LAK on r²SCAN geometries predicts that an O atom (bonded to 1 In and 3 Zn; 3.69 Å from the defect) at interstitial H (charge +1; as a hydroxyl; nearest metals Zn at 2.5 Å, Zn at 2.5 Å, Zn at 2.6 Å, Zn at 2.6 Å and Zn at 2.6 Å) in a-InZnO (In:Zn = 1:3) (remark: such values missed their lab check; a learned potential made the glass; includes a lasting rearrangement of the glass) has an oxygen-17 quadrupolar coupling C_Q of 2.21 MHz.

optB88-vdW//rev-vdW-DF2 gives atomic H adsorbed on Ru(0001) precovered with 7.9 H per nm² (1.02 nm² cell) (remark: the same calculation in rev-vdW-DF2 missed its lab check on clean surfaces) a ΔE_f (vs. H₂(g)) of -0.53 eV and a change in adsorption energy relative to the clean surface (positive = weaker binding) of 0.03 eV.

LAK on r²SCAN geometries gives tellurium-doped 3C-SiC (F-43m) with [Te_C] = 7.6×10²⁰ cm⁻³ (1.56% of that sublattice) (periodic dopants in the neutral charge state, lattice vectors of the r2SCAN-relaxed undoped host, spin-orbit effects omitted) (remark: not checked against measurements) a M_rms·V_cell for dopant scattering of electrons (q = 1.44 Å⁻¹, states 0.00 eV from E_c) of 260 eV Å³.

HSE06 ΔSCF on r²SCAN geometries gives a Zn atom (neighbours O at 1.95, 1.96 and 2.15 Å; H at 1.64 Å; nearest metal Ga at 2.81 Å; 1.64 Å from the defect) at an O vacancy holding one H (charge -1; as H on metal; the missing O was bonded to 2 Ga and 2 Zn; nearest metals Ga at 1.5 Å, Ga at 1.6 Å, Zn at 1.9 Å, Zn at 2.4 Å and Zn at 2.9 Å) in a-GaZnO (Ga:Zn = 1:1) (remark: not checked against measurements; a learned potential made the glass; metals trap two of the electrons, and in HSE06 such forms are almost never as stable as charge +1; without the cell's charged background, about 0.2 eV higher per unit of positive charge) a ΔBE(Zn 2p) relative to the Zn mean in the defect-free film of -0.30 eV.

r2SCAN meta-GGA predicts that interstitial H next to interstitial H in cubic Y2O3 [Ia-3] (charge 0) (remark: such values missed their lab check, which had only other elements) has an initial-state Y 3d core-level shift ΔE_B with respect to the perfect crystal for the atom at 4.3 Å from the defect centre of 0.37 eV.

a collision-limit estimate on PBE0-D3(BJ) gives the gas-phase reaction Si(NCO)(OMe)3 → Si(OMe)3 + NCO (remark: not checked against measurements) a log10 of an upper bound on the high-pressure rate constant in s⁻¹ at 200 °C of -39.4, a log10 of an upper bound on the high-pressure rate constant in s⁻¹ at 300 °C of -29.3 and a log10 of an upper bound on the high-pressure rate constant in s⁻¹ at 400 °C of -22.2.

ωB97M-V//ωB97X-D3(BJ) gives the gas-phase ion-pair formation e⁻ + AlCl(OtBu) → Al(OtBu)⁺ + Cl⁻ + e⁻ (remark: not checked against measurements) an E_th (thermochemical, 0 K) of 7.86 eV.

HSE06 (relaxed in HSE06) predicts that interstitial O in amorphous InGaZnO4 of low density (5.24 g/cm³) (at a site where it rests at charge 0 as a peroxide ion, with O bonded to In at 2.14 Å, In at 2.15 Å, and O bonded to Zn at 2.04 Å, In at 2.28 Å, Fermi level at the conduction band minimum, against ½O2) (remark: a learned potential made the glass; not checked against measurements, and a related check on crystals missed; one site in one model; includes a lasting rearrangement of the glass) has an E_f (q = -2) of -1.53 eV.

one-shot HSE06 on r²SCAN+rVV10 orbitals and geometries gives an unsupported orthorhombic SnO₂(100) film (α-PbO₂ type, Pbcn, 6 cation layers) (indices defined for lattice constants 4.7, 5.7, 5.2 Å, nothing adsorbed) (remark: not checked against measurements; a one-shot gap may be too wide; the k-mesh can miss a band edge) an E_ea averaged over the two sides of 6.42 eV and a computed energy band gap (counting any surface states) of 2.71 eV.

HSE06 hybrid DFT gives Mo on Hf's site in monoclinic HfO2 [P21/c] (charge -3, spin 1/2, about C1 symmetry, nucleus: Mo with 5 O at 2.04 to 2.27 Å and 1 Hf at 2.74 Å, part of the defect and with the most spin) (remark: transition-metal guests' couplings missed their lab check; this charge is never the stable one; the orbital term is left out, and may be large) an isotropic ⁹⁵Mo hyperfine coupling a of 113 MHz and an axial ⁹⁵Mo hyperfine coupling b (A∥ = a + 2b) of 23.2 MHz.

PBEsol + transition-state theory with r²SCAN vibrations predicts that a surface Lu vacancy on Lu-terminated LuSi(010) (CrB structure) (bulk-terminated, minimum-surface-energy termination) (remark: the same calculation in r2SCAN missed its lab check on pure metals' adatoms; uses lower magnetic states in which it wasn't relaxed; this ideal face wouldn't be stable in equilibrium) has a log10 of the surface-defect hopping diffusivity in cm²/s at 300 °C, transverse to [001] of -28.4, a log10 [δ_sD_s (cm³/s)] across [001], 100 °C, stoichiometric compound of -58.1, a log10 [δ_sD_s (cm³/s)] across [001], 300 °C, stoichiometric compound of -41.1 and a log10 [δ_sD_s (cm³/s)] across [001], 400 °C, stoichiometric compound of -36.4.

r2SCAN meta-GGA predicts that a Zn atom (bonded to 4 O; 3.48 Å from the defect) (the higher in shift of 2 such) at an O vacancy (charge 0; the missing O was bonded to 2 In and 1 Zn; nearest metals Zn at 1.7 Å, In at 1.9 Å, In at 2.1 Å, In at 3.3 Å and Zn at 3.5 Å) in amorphous In-Ga-Zn oxide (In:Ga:Zn = 2:1:3) (remark: not checked against measurements; a learned potential made the glass; it may ionize in a larger cell; with the core hole its sign may differ) has a Zn 1s binding energy shift without final-state effects, relative to the Zn average in the defect-free film of 0.31 eV and a Zn 1s binding energy shift without final-state effects, relative to the same atom in the absence of the defect of 0.05 eV.

r²SCAN + transition-state theory with a kT/h prefactor gives an N vacancy near the interface of Si₃N₄ on the polar faces of GaN (0.8 Å into the GaN from interface 2, the N face, (000-1), of GaN against Si3N4, total charge +2, reaction: H in the N vacancy → the vacancy + H on a nearby anion) (remark: one path at one site in one model; not checked against measurements) a log10 of the ZPE-corrected forward rate constant in s⁻¹ at 125 °C of -8.9, a log10 of the ZPE-corrected forward rate constant in s⁻¹ at 400 °C of 0.2, a log10(k_reverse [s⁻¹]) at 125 °C, incl. ZPE of -28.0 and a log10(k_reverse [s⁻¹]) at 400 °C, incl. ZPE of -11.0.

RPBE//r²SCAN+rVV10 gives the reaction GeH4(g) → GeH3* + H* (dissociative adsorption) at neighbouring atoms of two dimers in one row (bare Si and bare Si) on bare silicon (001) wafer surface, 2×1 reconstructed (in-plane supercell area 2.36 nm²) (remark: r2SCAN+rVV10 missed its lab check on barriers) an energy barrier measured from the adsorbed state of 0.40 eV and a transition-state energy relative to the separated reactants of 0.36 eV.

r2SCAN meta-GGA predicts that interstitial H (charge 0; with a neutral H atom or a hole on O) in amorphous InGaZnO_x (In/Ga/Zn molar ratio 2/1/1) (remark: not checked against measurements; a learned potential made the glass; such forms are almost never the stable ones; some sites ionize in HSE06) has a standard deviation of the full EPR spectrum due to In, Ga and H hyperfine coupling, averaged over 5 sites of 28.3 mT, a σ of the entire EPR pattern (In, Ga and H hfs), min of 5 sites of 18.5 mT, a σ of the entire EPR pattern (In, Ga and H hfs), max of 5 sites of 59.6 mT and a 1σ spread of ΔB_rms for the full ESR pattern from In, Ga and H hyperfine splittings (5 sites) of 17.6 mT.

r²SCAN+rVV10 on rescaled rev-vdW-DF2 geometries predicts that I in place of one Si atom 0.3 Å below the Ni/Si-terminated NiSi(111) surface (axes b < a < c, I relaxes off the site) (remark: the same calculation in rev-vdW-DF2 missed its lab check on pure metals) has a substitutional formation energy E_f (μ_I from gaseous HI minus 1/2 H₂, μ_Si from bulk solid Si) of -0.61 eV and an energy of segregation from the corresponding site 4.9 Å deep to this site (negative if favorable) of -4.38 eV.